Calculated properties

According to DFT (PBEsol), Ga2CuIr2MnTi2 (P-4m2, #115) has a density of states within about 0.4 eV of the Fermi level of 0.388 states/eV per atom.

According to r2SCAN meta-GGA, the point defect Sb_{Co} in L21 FeCo2Si (1 in 16) has a lattice constant a of 5.679 Å, a mean distance from the doped site to its 8 nearest neighbours of 2.611 Å and a change in volume per atom of 4.294 %.